Calculated properties

Task: estimate the DFT (LDA) result for rhombohedral SrCaRh3Zn (space group R3m, rhombohedral).
Answer: DOS near EF (about ±0.4 eV) 0.904 states/eV per atom

Task: estimate the optB88-vdW result for Zr3Sn (space group Pm-3m).
Answer: DOS near EF (about ±0.4 eV) 1.262 states/eV per atom